scalar-relativistic r2SCAN predicts that a single gas-phase pair of neutral Ca and Bi atoms (minimum-energy electronic state among those found) has a highest occupied one-electron energy level at an internuclear separation of 1.3 Å of -2.66 eV, a highest occupied one-electron energy level at an internuclear separation of 1.4 Å of -3.63 eV, a highest occupied one-electron energy level at an internuclear separation of 1.5 Å of -3.61 eV, a highest occupied one-electron energy level at an internuclear separation of 1.6 Å of -3.61 eV, a highest occupied one-electron energy level at an internuclear separation of 1.8 Å of -3.70 eV and a highest occupied one-electron energy level at an internuclear separation of 2 Å of -3.97 eV.
PBEsol predicts that hexagonal Laves phase Be2W (r2SCAN lattice parameters and atomic positions) has a ballistic conductance per unit area across the (0001) plane of 0.523 ×10¹⁵ S/m², a ballistic conductance per unit area across the (10-10) plane of 0.397 ×10¹⁵ S/m², a ballistic conductance per unit area across the (11-20) plane of 0.403 ×10¹⁵ S/m² and a ballistic conductance per unit area across the (10-11) plane of 0.431 ×10¹⁵ S/m².
r2SCAN+rVV10 gives the 6-cation-layer brookite TiO2(001) slab in vacuum (hkl in the 9.2 × 5.4 × 5.1 Å cell setting, O → 2 F substitution at a coverage of 2 per 50 Å² on each surface) (remark: not checked against measurements) a tensile (+) or compressive (−) surface stress along the cell's 5.44 Å axis of 0.73 N/m, a surface stress perpendicular to the 5.44 Å cell edge (tensile positive) of 0.22 N/m and a shear surface stress abs(f_12) (axis 1 along the 5.44 Å lattice vector) of 0.02 N/m.
LDA gives tetragonal HfO2 (P42/nmc) (pinned to the (011) surface mesh of the polar phase at 0% biaxial strain, own lowest-energy film orientation) (remark: not checked against measurements) a pseudocubic short-axis length of 4.992 Å, a length of the middle pseudocubic axis of 4.993 Å and a length of the longest pseudocubic cell edge of 5.182 Å.
PBE0-D3(BJ) on r2SCAN+rVV10 geometries gives the reaction Si-O + H2 → Si-H + H-O of one molecule with one Si-O bond in SiO2 in the amorphous state (attack on Si bonded to 4 O, cleaving one typical 1.62 Å bond to O that bridges 2 Si at 139°) (remark: a learned potential made the glass) a theoretical zone-center band gap of the bare supercell before adding the molecule of 8.24 eV, a theoretical zone-centre energy gap of the cell before the neighbouring molecule reacts of 8.30 eV and a theoretical supercell band gap at Γ in the product state of 8.08 eV.
r2SCAN on r2SCAN+rVV10 geometries gives a surface Al atom (bonded to 5 O; 1.5 Å below the adsorbate-free surface's top heavy atom) beside reacted SiMe3F (split into C2H6FSi (on Al and O) and CH3 (on Al)) on bare (0001) surface of α-Al2O3 (surface coverage 0.73 nm⁻²) (remark: other products may be lower) a Bader effective charge of aluminum in the ground state of 2.50 e and a Bader charge on core-ionised Al, counting the hole's positive charge of 2.95 e.
ωB97M-V//ωB97X-D3(BJ) gives the gas-phase dissociative electron attachment e⁻ + i-C3F7CN → (CF3)2CCN⁻ + F (parent molecule: heptafluoroisobutyronitrile) (remark: not checked against measurements) a 0 K thermochemical limit for the reaction of 0.52 eV.
CCSD(T)//ωB97X-D3(BJ) gives dissociative electron capture by Nb(SH)3 in the gas phase giving Nb(SH)2 + SH⁻ (remark: not checked against measurements; the neutral has a lower form) a 0 K thermochemical limit for the reaction of 1.30 eV.